DFT results

We ran r²SCAN+U on Sr2CoSbO6 (I4/mmm) and found that its calculated E_gap is 1.57 eV.
We ran DFT-HSE06 on Ca3PtSn3Ge2 (P-62m) and found that its calculated E_gap is 0.00 eV.
We ran DFT-HSE06 on CaTcO3 (Pnma) and found that its calculated E_gap is 2.59 eV.
We ran r²SCAN+rVV10 on RbKAl2Br8 (R-3) and found that its calculated E_gap is 5.02 eV.
We ran DFT-r2SCAN on Ti5Ta4W2 (P-1) and found that its calculated E_gap is 0.00 eV.
When BaSnS3 (Pnma) is calculated with DFT-HSE06, the calculated E_gap is 1.68 eV.
When GeO (Pca21) is calculated with GW (G0W0 from r²SCAN), the calculated E_gap is 3.33 eV.
When W2Se3S (P-6m2) is calculated with DFT-HSE06, the calculated E_gap is 0.92 eV.